Calculated properties

* beta-silicon nitride, Hf(Si)-C(Si) pair, C1 geometry, q = -3: PBEsol at r²SCAN's lattice (remark: the defect has a further local mode, which wasn't calculated) mean distance from C to 2 N neighbours (for the defect's C) 1.397 Å